Calculations on orthorhombic Au2 Bi1 K4 P1 in No. 38 (+2% uniaxial strain along [100]) with LAK yield a conduction-band effective mass of 0.46 m0.
With rev-vdW-DF2, we obtain for rhombohedral PbSnO₃ (lead metastannate) in No. 167 a 50th-percentile optical transition energy of 5.943 eV and a ΔE (vs. Fd-3m phase) of -102.1 meV atom⁻¹.
With HSE06, we obtain for monoclinic P1 Sc4 Sn1 Te2 in No. 10 an E_form of -1.27 eV atom⁻¹.
With HSE06, we obtain for monoclinic Ag3 P11 in No. 8 (-2% biaxial strain in the (100) plane) a calculated Eg of 1.38 eV.